First-principles data

## ZnIn6SiN8 in P3m1, trigonal
GFN1-xTB (tight binding) results
minimum optical phonon frequency ω_min at the Γ point (imaginary modes negative): 61.12 cm-1